Simulation summary

Q: What does r2SCAN+rVV10 give for BiCa2F (No. 14)?
A: The ΔHf is -2.27 eV per atom.